[GGA-PBEsol] trigonal GaAl₅P₆ (P3m1), neutral missing Al atom (VAl) (site 5 of 5), supercell size: 36 atoms, reference: pure elements: formation energy = 5.02 eV
[GGA-PBEsol] rhombohedral Hg₃Zn₂SeTe₄(11-20) slab (R3m), film thickness 8.8 Å: E_vac − E_VBM = 5.11 eV
[GGA-PBEsol] FeCoB2 (Pmc21), (010) surface, 3.9 Å film: density of electronic states g(E) within roughly 0.2 eV on either side of the Fermi level = 0.924 states/eV per atom, spin polarization around the Fermi energy = -79.42 %, maximum spin magnetic moment on a single atom = 2.257 μ_B
[SevenNet-l3i5 (machine-learned potential)] Ta2O5 (Pbam), neutral O vacancy (site 2 of 3), 28-atom cell, O-rich: formation energy = 5.91 eV
[DFT-LDA] monoclinic BaHgPb (C2/m), Sr incorporated on the Ba sublattice (SrBa), Sr doping level: 25%: density of electronic states g(E) within roughly 0.4 eV on either side of the Fermi level = 0.361 states/eV per atom
[GGA-PBE] monoclinic In₂GaAlO₆ (Cm), neutral Al-on-In antisite defect (AlIn) (6-fold site), 30 atoms per supercell: mean outward relaxation of the nearest neighbours around the defect = -0.145 angstrom, maximum atomic displacement in the host lattice = 0.264 angstrom
[vdW-DF-cx] Ga4AlP5 (R3m), (11-20) surface, 7.7 Å film: calculated lowest direct band-gap energy E_dir = 1.592 eV
[vdW-DF-cx] orthorhombic WMoIrCo₅ (Amm2) (remark: doubtful: it includes the strain energy of another functional's geometry): ΔHf = -0.16 eV per atom